formula & system & functional & remark & log10(rate on TiC(100) / rate on HfO$_{2}$) at 250 °C \\
\hline
clean TiC(100) versus amorphous HfO$_{2}$ with a surface OH density of 6.7 per nm² & initial uptake of MoO2Cl2 after the inhibitor (dimethylamino)trimethylsilane (100 Pa; a layer with a one-molecule gap in each cell wherever it stays), precursor at 10 Pa & transition-state theory on r2SCAN+rVV10 (no better than guessing on published processes) & this method missed its lab check on sticking probabilities; first steps on ideal surfaces, not a film's selectivity; one patch of a glass that a learned potential made; this approach missed its lab check on selectivity & 0.0 \\